Calculated properties

Within DFT (r2SCAN), rhombohedral ScIn2Se4 (space group R-3m, No. 166) is found to have a 300 K resistivity of 8-nm-wide square nanowires from r2SCAN, corrected for spin-orbit interaction where applicable of 324.6 uOhm cm, an electron Drude lifetime τD at T = 300 K from r2SCAN, with spin–orbit correction if any of 3.3 fs, a ρph(77 K) from Ziman's resistivity formula of 70.21 uOhm cm, a Drude plasma energy at the r2SCAN level, with any correction for the spin-orbit interaction of 2.18 eV, a r2SCAN phonon-limited temperature coefficient of resistivity α at 300 K with any correction for spin-orbit coupling of 0.341 % per K and a r2SCAN electrical resistivity anisotropy ratio (max/min, including any SOC correction) of 1.29.
V3GeC (space group Cmcm) was studied in DFT (r2SCAN), where its 300 K resistivity of 8-nm-wide square nanowires from r2SCAN, corrected for spin-orbit interaction where applicable equals 36.8 uOhm cm, its electron Drude lifetime τD at T = 300 K from r2SCAN, with spin–orbit correction if any equals 9.9 fs, its Ziman resistivity ρe-ph at T = 77 K (r²SCAN plus SOC correction, if any) equals 5.20 uOhm cm, its Drude plasma energy at the r2SCAN level, with any correction for the spin-orbit interaction equals 3.10 eV, its r2SCAN phonon-limited temperature coefficient of resistivity α at 300 K with any correction for spin-orbit coupling equals 0.408 % per K and its r2SCAN electrical resistivity anisotropy ratio (max/min, including any SOC correction) equals 2.77.
orthorhombic DyCo3Si2 (space group Imma, No. 74) was studied in DFT (r2SCAN), where its 300 K resistivity of 8-nm-wide square nanowires from r2SCAN, corrected for spin-orbit interaction where applicable equals 19.3 uOhm cm, its electron Drude lifetime τD at T = 300 K from r2SCAN, with spin–orbit correction if any equals 32.3 fs, its Ziman resistivity ρe-ph at T = 77 K (r²SCAN plus SOC correction, if any) equals 2.64 uOhm cm, its Drude plasma energy at the r2SCAN level, with any correction for the spin-orbit interaction equals 2.69 eV, its r2SCAN phonon-limited temperature coefficient of resistivity α at 300 K with any correction for spin-orbit coupling equals 0.391 % per K and its r2SCAN electrical resistivity anisotropy ratio (max/min, including any SOC correction) equals 4.19.
Within DFT (r2SCAN), orthorhombic Sc2TiN2 (space group Immm, No. 71) is found to have a 300 K resistivity of 8-nm-wide square nanowires from r2SCAN, corrected for spin-orbit interaction where applicable of 30.4 uOhm cm, an electron Drude lifetime τD at T = 300 K from r2SCAN, with spin–orbit correction if any of 10.4 fs, a ρph(77 K) from Ziman's resistivity formula of 1.72 uOhm cm, a Drude plasma energy at the r2SCAN level, with any correction for the spin-orbit interaction of 3.97 eV, a r2SCAN phonon-limited temperature coefficient of resistivity α at 300 K with any correction for spin-orbit coupling of 0.465 % per K and a r2SCAN electrical resistivity anisotropy ratio (max/min, including any SOC correction) of 3.75.
orthorhombic YNiRh2Si2 (space group Imma, No. 74) was studied in DFT (r2SCAN), where its 300 K resistivity of 8-nm-wide square nanowires from r2SCAN, corrected for spin-orbit interaction where applicable equals 42.2 uOhm cm, its electron Drude lifetime τD at T = 300 K from r2SCAN, with spin–orbit correction if any equals 25.7 fs, its Ziman resistivity ρe-ph at T = 77 K (r²SCAN plus SOC correction, if any) equals 2.87 uOhm cm, its Drude plasma energy at the r2SCAN level, with any correction for the spin-orbit interaction equals 3.00 eV, its r2SCAN phonon-limited temperature coefficient of resistivity α at 300 K with any correction for spin-orbit coupling equals 0.381 % per K and its r2SCAN electrical resistivity anisotropy ratio (max/min, including any SOC correction) equals 1.13.
orthorhombic NbAl2 (space group Pnma, No. 62) was studied in DFT (r2SCAN), where its 300 K resistivity of 8-nm-wide square nanowires from r2SCAN, corrected for spin-orbit interaction where applicable equals 43.6 uOhm cm, its electron Drude lifetime τD at T = 300 K from r2SCAN, with spin–orbit correction if any equals 13.9 fs, its Ziman resistivity ρe-ph at T = 77 K (r²SCAN plus SOC correction, if any) equals 2.86 uOhm cm, its r2SCAN plasma frequency equals 3.62 eV, its r2SCAN phonon-limited temperature coefficient of resistivity α at 300 K with any correction for spin-orbit coupling equals 0.390 % per K and its r2SCAN electrical resistivity anisotropy ratio (max/min, including any SOC correction) equals 1.71.
Within DFT (r2SCAN), ScZr4N4 (space group C2/m) (spin-orbit: if heavy) is found to have a 300 K resistivity of 8-nm-wide square nanowires from r2SCAN, corrected for spin-orbit interaction where applicable of 52.0 uOhm cm.
trigonal TbAl2Ge2 (space group P-3m1, No. 164) was studied in DFT (r2SCAN), where its 300 K resistivity of 8-nm-wide square nanowires from r2SCAN, corrected for spin-orbit interaction where applicable equals 23.1 uOhm cm, its τ_Drude(300 K) equals 11.5 fs, its Ziman resistivity ρe-ph at T = 77 K (r²SCAN plus SOC correction, if any) equals 3.11 uOhm cm, its r2SCAN plasma frequency equals 4.81 eV, its r2SCAN phonon-limited temperature coefficient of resistivity α at 300 K with any correction for spin-orbit coupling equals 0.363 % per K and its r2SCAN electrical resistivity anisotropy ratio (max/min, including any SOC correction) equals 8.65.